compound  space group  method  RI at 589 nm (44° from the c axis)  principal refractive index at 589 nm (44° from b)  principal refractive index at 589 nm (18° from a)
RbYSeO3Cl2  P-1, triclinic  r2SCAN shifted to the HSE06 gap  1.65  1.66  1.71